[rev-vdW-DF2] Sr2IrZn (R3m), element: H: avg. E_bind per interstitial H atom = 0.52 eV, volume expansion upon H insertion = 1.2 %, incorporated H content x (atoms/f.u.) = 1